First-principles data

crystal; case; method; remark; result
free-standing 1H-WS₂ monolayer with one top-face S monovacancy and a single B atom on the sheet; transition-state structure for through-plane transport; r2SCAN+rVV10; bonds of the sheet break open; "harmonic frequency of the adsorbate's highest mode (frozen substrate) 946 cm^-1; 2nd highest harmonic vibrational frequency of the guest (sheet fixed) 553 cm^-1; harmonic frequency of the adsorbate's 3rd highest mode (substrate held fixed) 411 cm^-1"
isolated Ne atom on free-standing pristine single-layer 1H-MoTe₂; transition-state structure for through-plane transport; r2SCAN+rVV10; -; "harmonic frequency of the adsorbate's highest mode (frozen substrate) 364 cm^-1; 2nd highest harmonic vibrational frequency of the guest (sheet fixed) 354 cm^-1; imaginary wavenumber of the unstable mode along the path with the membrane kept stationary 143 cm^-1"
one N atom on free-standing monolayer 1H-WS₂ with two S vacancies, one in each face and as close as they can be; transition-state structure for through-plane transport; r2SCAN+rVV10; bonds of the sheet break open; "harmonic frequency of the adsorbate's highest mode (frozen substrate) 737 cm^-1; 2nd highest harmonic vibrational frequency of the guest (sheet fixed) 705 cm^-1; frozen-sheet harmonic wavenumber, 3rd highest guest mode, signed (negative for imaginary) -302 cm^-1"
isolated H atom on free-standing pristine single-layer 1H-MoS₂; in the landing configuration; r2SCAN+rVV10; -; "harmonic frequency of the adsorbate's highest mode (frozen substrate) 2138 cm^-1; 2nd highest harmonic vibrational frequency of the guest (sheet fixed) 638 cm^-1; harmonic frequency of the adsorbate's 3rd highest mode (substrate held fixed) 570 cm^-1"
one Ar atom on free-standing monolayer 1H-WS2 with a vacancy of one W and three of its S neighbours (cut from the upper face); transition-state structure for through-plane transport; r2SCAN+rVV10; the defect has reconstructed, with an atom moved to another site; "harmonic frequency of the adsorbate's highest mode (frozen substrate) 248 cm^-1; 2nd highest harmonic vibrational frequency of the guest (sheet fixed) 185 cm^-1"